DFT (PBEsol) predicts that Cr on Ir's site at the 1/2⟨110⟩ 60° dislocation in Ir (Fm-3m) (Burgers vector 1/2⟨110⟩, line along ⟨110⟩, glide plane (111), one defect per 8.1 Å of line) has a lowest-energy site to core center distance of 3.2 angstrom and an excess Voronoi volume of its most stable site in the clean dislocation core of -2.8 %.

DFT (r2SCAN) predicts that a missing selenium atom at the zinc-terminated core of the 30° Shockley partial in zinc selenide (ZnSe) (F-43m, no. 216) (Burgers vector 1/6⟨112⟩, line along ⟨110⟩, glide plane (111), core structure: glide set, unreconstructed, one defect per 16.0 Å of line) has a distance from the dislocation core center to the most stable site, q = 0 of 2.4 angstrom and an excess Voronoi volume of its most stable site in the clean dislocation core, for charge state 0 of -1.7 %.